Calculated properties

compound; symmetry; case; functional; remark; result; experimental value
Sr5CaAs4P2; Amm2, no. 38; -; HSE06; -; volume 29 Å³ per atom; -
Au4Cu2LiZn2; C2/m, no. 12; -; PET-OMAD-S (machine-learned potential); -; volume 14 Å³ per atom; -
ScTiNi(001); Pnma, no. 62; 3.7 Å film; PBEsol; -; D(E) averaged from about 0.2 eV below to about 0.2 eV above EF 1.535 states/eV per atom; -
BaCuPS4(100); I-4, no. 82; 13.5 Å film; AM05; doubtful: it includes the strain energy of another functional's geometry; γ_surf 0.1 J m-2; -
Zn2GeO4; R-3; -; MN15-L; -; "calculated largest Eg near the Fermi energy 2.489 eV; calculated E_LUMO − E_HOMO 2.489 eV"; band gap = 4.9 eV (300 K)
BaFeO6I; P312; (11-20) surface, 5.2 Å film; HSE12s; not the ground state; calculated VBM–CBM gap 1.9 eV; -
SrMgGe(001); Pnma, no. 62; 4.2 Å film; PBEsol; -; ionization energy 2.4 eV; -
Ir2Co5; C2/m; (001) surface, 11.2 Å film; mTASK; -; electron work function 4.0 eV; -
Ba5SeS3Te; Imm2; -; HSE06; -; ΔEf -2.2 eV per atom; -
Si2C3; Cm, no. 8; point defect F(C) (site 6 of 6), 1 in 30; HSE06; -; "lattice parameter along the a axis 10.14 Å; cell length b 3.028 Å; cell parameter along the c axis 7.356 Å; doped-site bond distance d_avg, averaged over the 4 nearest neighbours 2.215 Å; relative change in mean atomic volume 2.340 %"; -
Sr4Pd5Zn3; P-6m2; Mg substituting for Zn (site 2 of 2), 1 in 9; PBEsol; -; D(E) averaged from about 0.4 eV below to about 0.4 eV above EF 0.377 states/eV per atom; -
Rb3TcO4; I-42m, no. 121; -; vdW-DF2; doubtful; harmonic average of the effective mass of holes over crystal directions 6.364 m_0; -
Zr5O8; R-3m, no. 166; -; MVS; -; calculated VBM–CBM gap 0.0 eV; -
TiRu3Al2(10-10); P-3m1, no. 164; 11.1 Å film; AM05; -; D(E) averaged from about 0.2 eV below to about 0.2 eV above EF 0.657 states/eV per atom; -
Ti6Bi2N; P-3m1, no. 164; neutral point defect O(i), 27-atom cell; r2SCAN; -; D(E) averaged from about 0.4 eV below to about 0.4 eV above EF 0.953 states/eV per atom; -
Ni2ZnAl2; P4/mbm, no. 127; -; HSE12s; -; "single-crystal elastic constant C33 212.7 GPa; single-crystal elastic constant C44 97.91 GPa; Poisson's ratio (Hill) 0.255"; -